Simulation summary

Ir1 Sc1 Si3 (No. 107) / vdW-DF3-opt1 / calculated electronic band gap: 0.00 eV
Ba3 Ge1 O1 (No. 221) / LDA / compression modulus: 47 GPa
F6 In1 Ni1 Tl1 (No. 149), fixed TlNiGaF6 cell / PBEsol / arithmetic mean of the Voigt and Reuss shear moduli: 11.48 GPa / VRH Young's modulus: 32.13 GPa / elastic tensor component C11: 78.49 GPa / elastic tensor component C12: 55.74 GPa / elastic tensor component C13: 44.19 GPa / elastic tensor component C33: 54.52 GPa
Cr1 S6 V2 (No. 12) / MS-PBEl (remark: doubtful) / DOS within ~0.2 eV of EF: 0.397 states/eV per atom
strontium digallide (No. 191), +1.5% uniaxial strain parallel to [1-100] / PBEsol+D3(BJ) / mean atomic volume: 24.4 Å^3/atom
thiourea (No. 129) / HSE06+D3(BJ) / mean atomic volume: 11.1 Å^3/atom
Ge4Se3Te (Pm), +1.6% uniaxial strain along [010], other dimensions held / LDA / calculated Eg (direct): 0.726 eV
C1 Ge4 Si1 (No. 156), pressurized to 5 GPa / GAM / DOS within ~0.2 eV of EF: 0.099 states/eV per atom
Pt1 Rh2 Y3 (No. 123) / r²SCAN+SOC / calculated electronic band gap: 0.00 eV
Cu3 Pt3 Rh2 (No. 21) / OFR2 / DOS within ~0.2 eV of EF: 1.227 states/eV per atom
Ag7 Ge1 (No. 225) / PET-OMAD-S (machine-learned potential) / ΔEf: 0.03 eV/atom
O3 Sr1 Ta1 (No. 140) / r2SCAN / mean atomic volume: 13.1 Å^3/atom
Al5 As1 Ga1 P5 (No. 156) / LDA (remark: doubtful: it includes the strain energy of another functional's geometry) / ΔEf: -0.54 eV/atom
Y8CoAg2 (C2/m), +1.5% uniaxial strain along [001] / r2SCAN / DOS within ~0.4 eV of EF: 0.868 states/eV per atom / strain-induced change in total energy: 1.031 meV/atom / axial stress under uniaxial loading (tensile positive): 0.844 GPa
Co1 Fe5 Ni2 Pd2 (No. 123), -2% biaxial strain parallel to (001) / PBEsol / a: 2.546 Å / c-axis lattice parameter: 17.95 Å / crystal density: 9.541 g/cm^3 / average nearest-neighbor distance ⟨dNN⟩: 2.494 Å / minimum distance from Fe to its nearest neighbors: 2.458 Å / maximum first-shell bond length around iron: 2.650 Å
cadmium metatantalate (No. 136), fixed ZnTa2O6 cell / vdW-DF2 / calculated electronic band gap: 3.03 eV
In7 P6 Sb1 (No. 8) / r2SCAN / ΔEf: -0.33 eV/atom
Ag2 Cd1 Ge1 S3 Se1 (No. 8) / MACE-MPA-0 (machine-learned potential) / ΔEf: -0.33 eV/atom
Fe2 Mo1 Pt1 (No. 119) / PBEsol / wavenumber of the lowest-lying optical phonon at the Brillouin zone centre (negative if imaginary): 162.1 1/cm
Au1 Rb1 Se2 Te1 (No. 15), fixed CsAuTeSe2 cell / PBEsol / compression modulus: 12 GPa
Al1 Bi1 S1 (No. 36) / SOGGA / DOS within ~0.2 eV of EF: 0.126 states/eV per atom
Ni1 Rh4 Si2 (No. 166) / MACE-MPA-0 (machine-learned potential) / elastic tensor component C44: 97.75 GPa / ν_VRH: 0.338 / speed of sound (longitudinal, polycrystalline): 5.962 km s⁻¹ / S-wave velocity of the polycrystalline material: 2.948 km s⁻¹ / θD^el: 413.5 K
As4 Ga4 In3 Sb3 (No. 160), pressurized to 1.5 GPa / r2SCAN / volume strain εV: -2.477 %
In1 La1 Pd2 (No. 166) / PET-MAD-S 1.6 (machine-learned potential) / arithmetic mean of the Voigt and Reuss shear moduli: 26.92 GPa / VRH Young's modulus: 71.60 GPa / elastic tensor component C11: 128.5 GPa / elastic tensor component C12: 63.07 GPa / elastic tensor component C13: 46.17 GPa / elastic tensor component C33: 84.89 GPa
Cr1 Cs1 O6 S1 (No. 149) / PET-OMat-S (machine-learned potential) / wavenumber of the lowest-lying optical phonon at the Brillouin zone centre (negative if imaginary): 53.93 1/cm
Fe4 Ni3 Pt1 (No. 5) / HSE06 / magnetization M: 1.90 μB per atom
Mo4 V3 (No. 139), +1.5% biaxial strain parallel to (110) / r2SCAN / a: 3.076 Å / c-axis lattice parameter: 21.83 Å / crystal density: 8.632 g/cm^3 / average nearest-neighbor distance ⟨dNN⟩: 2.643 Å / minimum distance from V to its nearest neighbors: 2.635 Å / maximum first-shell bond length around vanadium: 2.713 Å
Ag2 Sr1 Te2 (No. 164) / r2SCAN / calculated electronic band gap: 1.39 eV
ilmenite-type zinc metasilicate, +1.2% uniaxial strain parallel to [0001] / SOGGA (remark: doubtful) / harmonic average of the effective mass of holes over crystal directions: 2.600 m0
Hf2 O6 Sn1 Sr1 (No. 123) / r2SCAN / ΔEf: -3.18 eV/atom
C2H2Cl4 (No. 14), pressurized to 0.5 GPa / MN12-SX / calculated Eg (direct): 6.734 eV
BaYNaTe3 (Cmcm) / PET-OMAD-S (machine-learned potential) / compression modulus: 32 GPa